{"compound": "ZnTeO4", "space_group": "P2/c, #13", "method": "CHGNet 0.3.0 (machine-learned potential)", "remark": "without LO-TO splitting", "top optical phonon [cm-1]": 660}
{"compound": "omega-phase titanium", "system": "at 2 GPa", "method": "GGA-PBEsol", "remark": "without LO-TO splitting", "top optical phonon [cm-1]": 227}
{"compound": "HfZrO4 (hafnium zirconate)", "space_group": "P-4m2, #115", "system": "-1% biaxial strain in the (001) plane", "method": "GGA-PBEsol", "remark": "without LO-TO splitting", "top optical phonon [cm-1]": 677}
{"compound": "Al4SbPAs2", "space_group": "Pm, #6", "method": "r²SCAN", "remark": "without LO-TO splitting", "top optical phonon [cm-1]": 409}
{"compound": "MnB2 (manganese diboride)", "space_group": "P6/mmm, #191", "system": "-1.2% biaxial strain in the (11-20) plane", "method": "GGA-PBE", "remark": "not the ground state; without LO-TO splitting", "top optical phonon [cm-1]": 899}
{"compound": "PbTi2ZrO6", "space_group": "P4/mmm, #123", "method": "MACE-MPA-0 (machine-learned potential)", "remark": "without LO-TO splitting", "top optical phonon [cm-1]": 760}
{"compound": "Si2GeSn", "space_group": "P3m1, #156", "system": "+2% biaxial strain in the (0001) plane", "method": "SevenNet-0 (machine-learned potential)", "remark": "without LO-TO splitting", "top optical phonon [cm-1]": 336}
{"compound": "CaAg5", "space_group": "P6/mmm, #191", "method": "MACE-MPA-0 (machine-learned potential)", "remark": "without LO-TO splitting", "top optical phonon [cm-1]": 185}
{"compound": "AlIn3As4", "space_group": "P-43m, #215", "system": "on the lattice of AlIn3P4", "method": "GGA-PBE", "remark": "without LO-TO splitting", "top optical phonon [cm-1]": 368}
{"compound": "HfSiC2", "space_group": "P63mc", "method": "DFT-LDA", "remark": "without LO-TO splitting", "top optical phonon [cm-1]": 827}
{"compound": "KCaBr2I", "space_group": "Pmma", "method": "MACE-MPA-0 (machine-learned potential)", "remark": "without LO-TO splitting", "top optical phonon [cm-1]": 191}
{"compound": "MnSe (manganese(II) selenide)", "space_group": "P6_3/mmc, #194", "system": "at 8 GPa", "method": "r²SCAN", "remark": "not the ground state; doubtful; without LO-TO splitting", "top optical phonon [cm-1]": 261}
{"compound": "Pb2AsNbO6", "space_group": "Pmm2, #25", "method": "SevenNet-l3i5 (machine-learned potential)", "remark": "without LO-TO splitting", "top optical phonon [cm-1]": 766}
{"compound": "RuNb2WC4", "space_group": "Pmm2, #25", "method": "MACE-MPA-0 (machine-learned potential)", "remark": "without LO-TO splitting", "top optical phonon [cm-1]": 540}
{"compound": "Li2TiMoO6", "space_group": "R3, #146", "method": "CHGNet 0.3.0 (machine-learned potential)", "remark": "without LO-TO splitting", "top optical phonon [cm-1]": 715}
{"compound": "K2AgF4 (potassium tetrafluoroargentate(II))", "space_group": "I4/mmm, #139", "method": "PET-MAD-S 1.6 (machine-learned potential)", "remark": "without LO-TO splitting", "top optical phonon [cm-1]": 495}